Crystal & Symmetry & Functional & Remark & Result \\
\hline
ordered NaMgP$_{0.5}$As$_{0.5}$ & P4mm & HSE06 & doubtful & hole mass (harmonic mean over directions) 0.384 m_e \\
In$_2$Al$_4$P$_5$As & P3m1 & r2SCAN & - & hole mass (harmonic mean over directions) 0.333 m_e \\
CaLa$_2$ZrO$_6$ & R$\bar{3}$ & PBEsol & - & hole mass (harmonic mean over directions) 1.941 m_e; shear modulus (Hill average) 56.07 GPa; Young's modulus (Hill average) 141.7 GPa; elastic constant C11 222.5 GPa; elastic constant C12 99.37 GPa \\
ordered AlTe$_{0.5}$Se$_{0.5}$ & R3m & PBEsol+D3 & - & hole mass (harmonic mean over directions) 0.307 m_e; shear modulus (Hill average) 18.21 GPa; Young's modulus (Hill average) 45.97 GPa; elastic constant C11 81.18 GPa; elastic constant C12 22.27 GPa \\
Na3LiH4S4 & P1 & EV93 & doubtful & hole mass (harmonic mean over directions) 1.903 m_e \\
Sr$_2$In$_2$Si$_2$PN$_5$ & P1 & vdW-DF2 & doubtful & hole mass (harmonic mean over directions) 1.807 m_e \\
ordered Cs$_{0.5}$Na$_{0.5}$I & P4/nmm & PBEsol & doubtful & hole mass (harmonic mean over directions) 0.877 m_e \\
Ca$_3$AsF$_3$ & P2$_1$/m & GAM & doubtful & hole mass (harmonic mean over directions) 0.856 m_e \\